Computed values

| Crystal | System | Theory | Remark | Defect-induced C 1s core-level binding-energy shift without final-state effects, for an individual atom 0.0 Å from the defect centre [eV] | Average initial-state Si 2p BE shift due to the defect for 3 atoms 1.8 Å from its center [eV] | Average initial-state C 1s BE shift due to the defect for 3 atoms 2.9 Å from its center [eV] | Defect-induced C 1s core-level binding-energy shift without final-state effects, for an individual atom 3.0 Å from the defect centre [eV] | Defect-induced O 1s core-level binding-energy shift without final-state effects, for an individual atom 3.1 Å from the defect centre [eV] | Average initial-state C 1s BE shift due to the defect for 5 atoms 3.1 Å from its center [eV] |
|---|---|---|---|---|---|---|---|---|---|
| SiO2 on polar 4H-SiC surfaces | C dangling bond (backed by three Si) (charge 0; spin moment 1 μB; 0.9 Å into the 4H-SiC from the interface at the C face (000-1) of 4H-SiC; nearest its centre are C at 0.0 Å, Si at 1.8 Å and Si at 1.8 Å) in a stack | PBEsol on HSE06 geometries | atoms' shifts narrowly missed their lab check; one small model of the interface | 0.47 | -0.05 | 0.05 | -0.01 | -0.03 | -0.01 |